Computed values

Q: What does HSE give for a C-vacancy complex in diamond cubic elemental silicon (total magnetization (μB): 0 for q = 0, 1 for q = -1) (remark: the spin is unsure; may be a broken-symmetry spin state; other motions may carry the capture; such barriers missed their lab check, and real ones can be far lower)?
A: The Marcus capture barrier (electron capture at charge 0) is 0.38 eV.

Q: What does DD-r2SCAN give for a complex of a substitutional Cd impurity at the Ga site and a vacancy on the N sublattice in α-gallium mononitride (total magnetization (μB): 0 for q = +2, 1 for q = +1) (remark: one charge is never the lowest (negative U); such barriers missed their lab check, and real ones can be far lower)?
A: The Marcus capture barrier (electron capture at charge +2) is 1.07 eV, the classical capture barrier from the configuration-coordinate curves (hole capture at charge +1) is 0.00 eV and the Marcus capture barrier (hole capture at charge +1) is 0.00 eV.

Q: What does HISS give for a substitutional Ru impurity at the Hf site in m-hafnium(IV) oxide (total magnetization (μB): 2 for q = 0, 1 for q = -1) (remark: such barriers missed their lab check, and real ones can be far lower)?
A: The Marcus capture barrier (electron capture at charge 0) is 1.73 eV.

Task: estimate the HSE result for a complex of a substitutional P impurity at the Si site and the H interstitial in β-trisilicon tetranitride (total magnetization (μB): 1 for q = +1, 0 for q = 0) (remark: it has rearranged away from the named sites; one charge is never the lowest (negative U); such barriers missed their lab check, and real ones can be far lower).
Answer: Marcus capture barrier (electron capture at charge +1) 2.15 eV and Marcus capture barrier (hole capture at charge 0) 0.00 eV

Q: What does DD-r2SCAN give for Al on Si's site in α-quartz SiO2 [P3221] (net spin 1 μB at charge 0 and 0 μB at charge -1) (remark: the carrier changes its orbital on the way; such barriers missed their lab check, and real ones can be far lower)?
A: The Marcus capture barrier (hole capture at charge -1) is 0.30 eV.

Task: estimate the DD-r2SCAN result for Se on C's site in 4H-SiC [P63mc] (on the hexagonal site of C, net spin 1 μB at charge +1 and 0 μB at charge 0) (remark: such barriers missed their lab check, and real ones can be far lower).
Answer: Marcus capture barrier (electron capture at charge +1) 0.00 eV and classical capture barrier from the configuration-coordinate curves (hole capture at charge 0) 2.43 eV